{"compound": "SnSrCs2I6", "space_group": "Fm-3m, no. 225", "method": "r²SCAN+rVV10", "density ρ [g/cm^3]": 4.14, "energy of cohesion [eV atom⁻¹]": 3.00}